DFT results

At the ωB97M-V//r2SCAN+rVV10 level, AlMe3 adsorbed on amorphous SiO2 with 4.1 Si-CH3 per nm² (coverage 0.69 per nm², intact) (remark: not checked against measurements; one small patch, and a learned potential made the glass; counts from the monomer, though the vapour can be largely dimers; at best metastable, as a reacted form is lower in r2SCAN+rVV10) shows an E_slab+ads − E_slab − E_ads,free of -0.85 eV.
According to r2SCAN+rVV10, MoO2Cl2 adsorbate on a bare m-ZrO2(-111) slab (molecular adsorption, coverage 0.75 nm⁻²) (remark: not checked against measurements; at best metastable, as a reacted form is lower in r2SCAN+rVV10) has an E_slab+ads − E_slab − E_ads,free of -2.96 eV.
According to HSE06-D3//r2SCAN+rVV10, HCl on rutile GeO2(110) with a fluorinated surface of 5.6 terminal and 5.6 bridging F per nm² (molecular adsorption, coverage 0.93 nm⁻²) (remark: not checked against measurements; depends on the slab's thickness) has an E_slab+ads − E_slab − E_ads,free of -0.27 eV.
According to vdW-DF2, AlCl3 adsorbed on Ru(0001) precovered with 1 ML H in fcc hollows (molecular adsorption, coverage 0.99 nm⁻²) (remark: not checked against measurements; counts from the monomer, though the vapour can be largely dimers) has an E_slab+ads − E_slab − E_ads,free of -0.42 eV.
According to r2SCAN+rVV10, HfCl4 adsorbed on fluorinated hexagonal La2O3(0001), with 15.0 F per nm² (coverage 0.83 per nm², intact) (remark: not checked against measurements; one of several forms of this termination; the surface is metastable, as it has a lower form; a bond of the surface opens) has an E_slab+ads − E_slab − E_ads,free of -2.13 eV.
At the rev-vdW-DF2 level, Si-terminated TiSi(210) (lattice constants b < c < a) with adsorbed SiClI3 (remark: this method missed its lab check; an adsorbate has partly split; some starts fell apart, so it may be short-lived) shows a chemisorption or physisorption energy (negative if bound) of -2.34 eV and a formation energy w.r.t. HCl(g) + SiH4(g) + HI(g) + H2(g) of -5.09 eV.
According to optB88-vdW//rev-vdW-DF2, Al(acac)Cl2 adsorbed on Al-terminated θ-CuAl2(001) (acac: acetylacetonate) (remark: the same calculation in rev-vdW-DF2 missed its lab check; an adsorbate has partly split) has a chemisorption or physisorption energy (negative if bound) of -2.23 eV and a ΔE_form, energy zero set by solid Al and CH4, H2O, HCl and H2 gases of -1.56 eV.
According to optB88-vdW//rev-vdW-DF2, BH2F on Ir(211) (remark: the same calculation in rev-vdW-DF2 missed its lab check; a bond is so stretched that an adsorbate may be little more than its pieces; some starts fell apart, so it may be short-lived) has a chemisorption or physisorption energy (negative if bound) of -1.20 eV and a formation energy (gas-phase references: BH3, HF, H2) of -2.66 eV.
According to HSE06-D3//r2SCAN+rVV10, PhSH adsorbed on β-Si3N4(0001) with 6.0 NH2 and 6.0 NH per nm² (molecular adsorption, coverage 0.67 nm⁻²) (remark: not checked against measurements) has an E_slab+ads − E_slab − E_ads,free of -0.64 eV.
At the RPA@PBEsol//r2SCAN+rVV10 level, EtOH adsorbed on hydroxylated α-Al2O3(0001), with 15.3 bridging OH per nm² (molecular adsorption, coverage 0.73 nm⁻²) (remark: not checked against measurements) shows an E_slab+ads − E_slab − E_ads,free of -0.57 eV.
At the ωB97M-V//r2SCAN+rVV10 level, EtI adsorbed on amorphous HfO2 with 6.7 OH per nm² (molecular adsorption, coverage 0.84 nm⁻²) (remark: not checked against measurements; one small patch, and a learned potential made the glass) shows an E_slab+ads − E_slab − E_ads,free of -0.93 eV.
According to RPBE//rev-vdW-DF2, Ni(iPr-dad)2 adsorbed on Al/Ni-terminated NiAl(110) precovered with 12.2 Al per nm² (1.64 nm² cell, iPr-dad: 1,4-diisopropyl-1,4-diazabutadiene) (remark: the same calculation in rev-vdW-DF2 missed its lab check on clean surfaces) has a chemisorption or physisorption energy (negative if bound) of 0.41 eV.
At the HSE06-D3//r2SCAN+rVV10 level, Hf(NMe2)4 adsorbed on bare InP(110) (molecular adsorption, coverage 0.68 nm⁻²) (remark: the same calculation in r2SCAN+rVV10 missed its lab check) shows an E_slab+ads − E_slab − E_ads,free of -2.30 eV.
According to RPBE-D3//r2SCAN+rVV10, pyridine adsorbed on Si0.5Ge0.5(100)-(2×1), with one Cl on each dimer atom (coverage 0.82 per nm², intact) (remark: not checked against measurements; one random arrangement of the alloy; a bond of the surface opens) has an E_slab+ads − E_slab − E_ads,free of -0.25 eV.
According to RPBE-D3//r2SCAN+rVV10, Si(nPr)Cl3 adsorbed on hydroxylated anatase TiO2(001), with 4.7 terminal OH per nm² (molecular adsorption, coverage 0.78 nm⁻²) (remark: not checked against measurements; the real surface's reconstruction is left out) has an E_slab+ads − E_slab − E_ads,free of -0.32 eV.
According to RPBE//rev-vdW-DF2, PF3 adsorbed on Al/Rh-terminated RhAl(110) (remark: the same calculation in rev-vdW-DF2 missed its lab check) has a chemisorption or physisorption energy (negative if bound) of -1.19 eV and a formation energy (gas-phase references: HF, PH3, H2) of -2.21 eV.
According to HSE06-D3//r2SCAN+rVV10, O2 on the pristine bixbyite In2O3 (111) surface (molecular adsorption, coverage 0.56 nm⁻²) (remark: not checked against measurements) has an E_slab+ads − E_slab − E_ads,free of -0.16 eV.
At the HSE06-D3//r2SCAN+rVV10 level, MeOH adsorbed on hydroxylated β-Ga2O3(010), with 5.8 terminal OH and 5.8 bridging OH per nm² (molecular adsorption, coverage 0.73 nm⁻²) (remark: not checked against measurements) shows an E_slab+ads − E_slab − E_ads,free of -0.91 eV.
At the r2SCAN+rVV10 level, TaCl5 on a Si(100)-(2×1) slab whose dimer atoms each carry one F (molecular adsorption, coverage 0.85 nm⁻²) (remark: not checked against measurements) shows an E_slab+ads − E_slab − E_ads,free of -0.76 eV.
At the r2SCAN+rVV10 level, InMe3 adsorbed on Ge(100)-(2×1), with one OH and one H on each dimer, and every OH on the same side of the row (molecular adsorption, coverage 0.78 nm⁻²) (remark: not checked against measurements; at best metastable, as a reacted form is lower in r2SCAN+rVV10) shows an E_slab+ads − E_slab − E_ads,free of -1.08 eV.
At the HSE06-D3//r2SCAN+rVV10 level, ZnEt2 adsorbed on bare MgO(100) (molecular adsorption, coverage 0.71 nm⁻²) (remark: not checked against measurements) shows an E_slab+ads − E_slab − E_ads,free of -1.19 eV.
At the r2SCAN+rVV10 in VASP level, benzotriazole adsorbed on 4H-SiC(0001), with one OH on each top Si atom (coverage 1.02 per nm², intact) (remark: not checked against measurements; an idealized termination) shows an E_slab+ads − E_slab − E_ads,free of -0.75 eV.
At the vdW-DF2 level, imidazole adsorbed on TiN(111), with a full layer of O in the places of the next N (coverage 1.08 per nm², intact) (remark: not checked against measurements; an idealized termination; a bond of the surface opens) shows an E_slab+ads − E_slab − E_ads,free of -1.42 eV.
According to HSE06-D3//r2SCAN+rVV10, SiMe3(OEt) adsorbed on bare monoclinic WO3(001) (molecular adsorption, coverage 0.92 nm⁻²) (remark: not checked against measurements; at best metastable, as a reacted form is lower in r2SCAN+rVV10) has an E_slab+ads − E_slab − E_ads,free of -0.90 eV.